crystal; space group; system; functional; remark; result
low-density amorphous InGaZnO₄ (5.53 g/cm³); -; "O atom (bonded to 1 Ga and 2 Zn; 3.21 Å from the defect) (the higher in coupling of 2 such) at two interstitial H from a split H2 (charge 0; as one H on metal and a hydroxyl; the metals nearest to either H are Zn at 1.7 Å, Zn at 1.7 Å, Zn at 2.3 Å, Ga at 2.4 Å and Ga at 2.6 Å)"; LAK on r2SCAN geometries; "such values missed their lab check; a learned potential made the glass"; oxygen-17 quadrupolar coupling C_Q 5.24 MHz
non-polar orthorhombic (Pbcn) Hf0.5Zr0.5O2 with Ta on 12.5% of the cation sites and N on 6.25% of the anion sites; -; stress-free, one quasi-random Hf14Zr14Ta4O60N4 cell; r²SCAN; not checked against measurements; relative energy with respect to the ferroelectric Pca2_1 phase 30.0 meV per formula unit
Si₂Ti; Fddd, orthorhombic; free-standing 0.62 nm thick (010) film, a < b < c, 9 atomic layers thick, both surfaces Si-terminated and cut 0.72 Å above the next Ti layer, ordered H adlayer of 4.9 atoms/nm² on the top surface; r²SCAN; this method missed its lab check on elements' work functions; electron work function W, mean of the top and bottom sides 4.57 eV
GeSe glass; -; one H2O molecule, at one cell's bottleneck, in a ring of 8 Ge and 6 Se atoms, centred 2.29 Å from the nearest atom of the undisturbed glass, closest contact O to Ge 2.09 Å; transition-state theory on r2SCAN+rVV10; "not checked against measurements; a learned potential made the glass; may hold only below about 10^4 Pa; a lower path may be missing; uncertain by an order of magnitude or more; a real film may be far more permeable"; log10 of that cell's dilute-gas permeability in mol/(m s Pa) at 25 °C -25.6
4H-SiC; P63mc; N on C's site next to Ti on Si's site, 4H polytype, charge 0, spin 1/2, on the hexagonal site of C and the quasi-cubic site of Si, about Cs symmetry, nucleus: Si with 1 N at 1.83 Å and 3 C at 1.86 to 1.89 Å, 3.0 Å from the atom with the most spin; r2SCAN on HSE06 geometries; the isotropic part lacks core polarization; "²⁹Si a_iso -26.0 MHz; ²⁹Si dipolar hyperfine coupling T (A∥ = a_iso + 2T) -0.45 MHz"
α-GaN; -; magnesium–lithium complex (Mg(Ga)–Li(Ga)), net magnetization 2 μB (q = -1), 1 μB (q = -2); r²SCAN; "the pair isn't bound at some charges; such values missed their lab check"; "free-to-bound emission linewidth at 0 K (electron capture in charge state -1) 0.32 eV; emission FWHM at 0 K for hole capture in charge state -2 0.28 eV"
Be on Ti's site in amorphous Ti42Si8N50; -; mean over sites; PBEsol on r2SCAN geometries; "not checked against measurements; a learned potential made the glass"; substitution energy with bulk Be and bulk Ti as reference states 1.56 eV
B1 MgO; -; palladium-on-magnesium substitution (Pd(Mg)), net magnetization 2 μB (q = 0), 1 μB (q = -1); HISS + one-dimensional multiphonon theory with HSE06 coupling; "from an extrapolated curve; depends on where the coupling is taken; such values missed their lab check badly, and real capture can be far faster"; direct non-radiative multiphonon capture cross-section for electrons at room temperature, defect initially in charge state 0 5.4e-18 cm²
uncoated TiN(100) substrate; -; ordered monolayer of the thiol C7H8S (R-SH → RS* + ½ H2, R = benzyl), 4.48 molecules per square nanometre, with 2 in the computational cell; optB88-vdW on rev-vdW-DF2 geometries; not checked against measurements; monolayer formation energy per molecule from the uncoated substrate and the vapor (negative values favorable) -1.74 eV
alpha-quartz GeO2; P3121; Ag on Ge's site; HSE; a further charge may be stable; "upper limit of the stable charge-state range 3 e; lowest charge state that is stable -3 e"
CTi; Fm3̄m, cubic; vacancy-mediated germanium diffusion, C-site substitutional–vacancy pair, vacancy also on the C site; r²SCAN; -; "m_Ge, lowest-energy state 0 μB; ΔV_rel (ground state) 13.3 Å³; shortest Ge-Ti distance in the lowest-energy state 2.33 Å"
Al(111) (clean surface); -; ordered monolayer of the alcohol C12H26O (R-OH → RO* + ½ H2, R = dodecyl), 4.15 molecules per square nanometre, with 2 in the computational cell; rev-vdW-DF2; "this kind of calculation missed its lab check; such tilts were far too large"; average chain tilt angle with respect to the surface normal 41.5 °
N-for-C substitution in the near-interface region of SiO₂ on polar-oriented 4H-SiC; -; 1.5 Å into the 4H-SiC from interface 1, the Si face, (0001), of 4H-SiC against SiO2, at a site bonded to 4 Si, Fermi level at the VBM of 4H-SiC, against N2 molecules and graphite; HSE; "one site in one model; not checked against measurements"; "E_f (q = +1) -2.43 eV; E_f (q = 0) 0.66 eV; E_f (q = -1) 4.08 eV"
amorphous phase of In-Ga-Zn-O with 3:2:1 cation stoichiometry; -; In atom (bonded to 7 O at 2.10 to 2.39 Å), defect-free, melt-quenched sample 6; r2SCAN with semicore states; "such values missed their lab check, which had only other elements; a learned potential made the glass"; C_Q (e²qQ/h) of ¹¹⁵In 206 MHz
interstitial Ir in a-C:H (36 at.% H); -; charge state 0, averaged over the lowest-energy site in each cell; DD-PBE0 on r2SCAN geometries; "not checked against measurements; the glass is a bond-switching model; charge or spin leaves the guest in some cells"; solution energy with a gas-phase Ir atom as reference -4.46 eV
tetragonal O₃SrTi; -; vacancy–magnesium complex (Va(O)–Mg(Ti)), charge +1, spin 1/2, on the O site with 4 Sr and 2 Ti at a mean 2.49 Å, about C1 symmetry, nucleus: Ti with 5 O at 1.76 to 1.95 Å, 1.94 Å from the atom with the most spin; HSE; "this charge is never the stable one; some of the distortion may be the host's own"; "smallest-magnitude principal value of the ⁴⁷Ti hyperfine tensor 5.41 MHz; ⁴⁷Ti principal hyperfine coupling constant (intermediate in magnitude) 5.73 MHz; principal value of A(⁴⁷Ti) with the largest magnitude 5.81 MHz; core-polarization contribution to the ⁴⁷Ti isotropic hyperfine coupling -1.89 MHz"